First-principles data

PdTiHf in P4/mmm, no. 123
functional: r2SCAN
colour CIELAB (L*): 82
colour CIELAB (a*): 3
colour CIELAB (b*): -1
colour CIELAB (C*): 3

In2Mg7 in P-31m, no. 162
functional: r2SCAN
colour CIELAB (L*): 96
colour CIELAB (a*): 0.00
colour CIELAB (b*): -1
colour CIELAB (C*): 1

Ir2Mg2B in Cmmm, no. 65
functional: r2SCAN
colour CIELAB (L*): 73
colour CIELAB (a*): -1
colour CIELAB (b*): 6
colour CIELAB (C*): 6

La2BC2 in I4/mmm, no. 139
functional: r2SCAN
colour CIELAB (L*): 50
colour CIELAB (a*): 6
colour CIELAB (b*): -7
colour CIELAB (C*): 9

Pt5LaSb in R-3, no. 148
functional: r2SCAN
colour CIELAB (L*): 81
colour CIELAB (a*): -1
colour CIELAB (b*): 1
colour CIELAB (C*): 1

Ti8CO3 in C2/m
functional: r2SCAN
colour CIELAB (L*): 75
colour CIELAB (a*): 0.00
colour CIELAB (b*): 4
colour CIELAB (C*): 4

Sn2Ga2Ca3 in C2/m, no. 12
functional: r2SCAN
colour CIELAB (L*): 76
colour CIELAB (a*): -4
colour CIELAB (b*): 1
colour CIELAB (C*): 4

GaIn2Mg9 in P4/mmm, no. 123
functional: r2SCAN
colour CIELAB (L*): 92
colour CIELAB (a*): 2
colour CIELAB (b*): 0.00
colour CIELAB (C*): 2

Zn3Au4CuSr2 in P-4m2, no. 115
functional: r2SCAN
colour CIELAB (L*): 88
colour CIELAB (a*): -3
colour CIELAB (b*): 4
colour CIELAB (C*): 5

HfNi2Sb in P6_3/mmc, no. 194
functional: r2SCAN
colour CIELAB (L*): 74
colour CIELAB (a*): 0.00
colour CIELAB (b*): 3
colour CIELAB (C*): 3

Sn2BaSb2 in R-3m, no. 166
functional: r2SCAN+rVV10
colour CIELAB (L*): 80
colour CIELAB (a*): -3
colour CIELAB (b*): -2
colour CIELAB (C*): 3

Mg23La6S in Fm-3m, no. 225
functional: r2SCAN
colour CIELAB (L*): 86
colour CIELAB (a*): -1
colour CIELAB (b*): 9
colour CIELAB (C*): 9

SnLa4AsTe2 in P2/m, no. 10
functional: r2SCAN+rVV10
colour CIELAB (L*): 64
colour CIELAB (a*): -3
colour CIELAB (b*): -2
colour CIELAB (C*): 4

Bi5ZnBa2 in I4mm, no. 107
functional: r2SCAN+rVV10
colour CIELAB (L*): 82
colour CIELAB (a*): 3
colour CIELAB (b*): 6
colour CIELAB (C*): 6

TiPt2Zn in Pmmn
functional: r2SCAN
colour CIELAB (L*): 78
colour CIELAB (a*): 1
colour CIELAB (b*): 3
colour CIELAB (C*): 3

Cu9Pt2Pd in P4/mmm, no. 123
functional: r2SCAN
colour CIELAB (L*): 83
colour CIELAB (a*): 2
colour CIELAB (b*): 5
colour CIELAB (C*): 5

La2NiIrB2N2 in P-4m2
functional: r2SCAN
colour CIELAB (L*): 70
colour CIELAB (a*): -6
colour CIELAB (b*): 5
colour CIELAB (C*): 7

Y4SnTe3 in Cmmm
functional: r2SCAN+rVV10
colour CIELAB (L*): 64
colour CIELAB (a*): -2
colour CIELAB (b*): 4
colour CIELAB (C*): 4

PtCu4Si in C2/m
functional: r2SCAN
colour CIELAB (L*): 81
colour CIELAB (a*): 2
colour CIELAB (b*): 12
colour CIELAB (C*): 13

Sn3Ga4AgBa2 in P-4m2, no. 115
functional: r2SCAN
colour CIELAB (L*): 79
colour CIELAB (a*): 0.00
colour CIELAB (b*): -2
colour CIELAB (C*): 2

Sn3Ru2CoSc3 in P-62m, no. 189
functional: r2SCAN
colour CIELAB (L*): 74
colour CIELAB (a*): 2
colour CIELAB (b*): -3
colour CIELAB (C*): 4

In2Ag2Mg2Ba in R-3m, no. 166
functional: r2SCAN
colour CIELAB (L*): 75
colour CIELAB (a*): -1
colour CIELAB (b*): -4
colour CIELAB (C*): 4

NiCoAs4 in P2/m, no. 10
functional: r2SCAN
colour CIELAB (L*): 79
colour CIELAB (a*): -3
colour CIELAB (b*): 1
colour CIELAB (C*): 3

AuPd7Ge2 in I4/mmm, no. 139
functional: r2SCAN
colour CIELAB (L*): 78
colour CIELAB (a*): 3
colour CIELAB (b*): 3
colour CIELAB (C*): 4